Calculated properties

Ga1 In1 Se3 in R3m by r2SCAN+rVV10 -> calculated E_gap 0.78 eV
LiBaSb in P63/mmc, (10-11) surface by r2SCAN+rVV10 (remark: perhaps lowered by a distortion) -> specific surface energy 0.68 J/m²
Sc3ZrTiN5 in R3m by r2SCAN, for the best-conducting or the mean polarisation -> energy ħω_pl of the lowest plasma resonance (highest-conductivity or mean polarisation) 1.98 eV
Co1 Fe2 Ni1(112) surface in P2/m by r²SCAN -> specific surface energy 2.42 J/m²
CdSn2TeO8 in C2/c by r²SCAN -> calculated smallest valence-to-conduction band separation at the same k-point 1.51 eV
K5 O1 in Pmmn by r²SCAN -> volume per atom 52.8 A^3/atom
La1 Sb1 Se1 in P4/nmm by r2SCAN+rVV10 -> G-modulus 37 GPa, modulus of elasticity in tension 95 GPa
Cd1 Mg1 Te2 in P-4m2 by r2SCAN+rVV10 -> density 4.79 g/cc, formation energy ΔE_cp relative to the most competing phases 3 meV atom⁻¹, crystal binding energy relative to isolated atoms 2.81 eV/atom
Mg4 O5 V1 in I4/mmm, temperature: 300 by HSE (remark: without scattering by spins) -> phonon thermal conductivity in the direction of highest conductivity at 300 K from HSE06 Boltzmann transport calculations 34.43 W/(m K), average lattice thermal conductivity without isotope scattering at 300 K from the Boltzmann transport equation using HSE06 32.11 W/(m K), lattice thermal conductivity along the a axis at 300 K from the Boltzmann transport equation with HSE06 34.43 W/(m K), κ_L along b at 300 K (BTE, HSE06) 34.43 W/(m K), lattice thermal cond. κ_latt ∥ c (T = 300 K, HSE06, Boltzmann eq.) 22.73 W/(m K)
Ca4 Mn8 Na4 Sb5 Sn3 in Pmm2 by r²SCAN -> formation enthalpy -0.54 eV/atom
Se2 Ta3 in I4/mmm by r2SCAN+rVV10 -> magnetic moment per atom 0.00 μB/atom
K2WO3(TeO3) in P213, (210) surface by r²SCAN -> specific surface energy 0.46 J/m²